the gas-phase ligand exchange VOCl3 + Al(C2H5)3 → VO(C2H5)Cl2 + Al(C2H5)2Cl | transition-state theory with Eckart tunneling on ωB97M-V//ωB97X-D3(BJ) (remark: not checked against measurements; a lower saddle may exist; one step's saddle wasn't found in DFT; overstated, as the saddle lies below the reactants) | log10 per-collision reaction probability (HPL, 100 °C) -5.1 | log10 per-collision reaction probability (HPL, 200 °C) -5.4 | log10 per-collision reaction probability (HPL, 300 °C) -5.6 | log10 per-collision reaction probability (HPL, 400 °C) -5.7
alpha-aluminium oxide in R-3c, defect pair of substitutional Y on the Al site and substitutional C on the O site, charge -1, spin 1/2, about C1 symmetry, nucleus: C with 3 Al at 1.89 to 1.96 Å and 1 Y at 2.20 Å, part of the defect and with the most spin | r2SCAN on HSE06 geometries | spin-up minus spin-down electron count in the atom's Voronoi cell 0.758 electrons